At the r²SCAN+rVV10 level, RbBiZnSe3 (P21/m) shows a calculated smallest direct band-gap energy Eg,dir of 2.23 eV and a calculated fundamental gap including spin–orbit effects of 1.33 eV. At the HSE06 level, BiCrPoO₆ (P3̄1c) shows a calculated smallest direct band-gap energy Eg,dir of 1.48 eV and a calculated fundamental gap including spin–orbit effects of 1.44 eV. According to HSE06, Y5AgSe8 (F-43m) has a calculated smallest direct band-gap energy Eg,dir of 2.53 eV and a calculated fundamental gap including spin–orbit effects of 2.45 eV. At the HSE06 level, ilmenite-type sodium manganese trichloride shows a calculated smallest direct band-gap energy Eg,dir of 5.40 eV.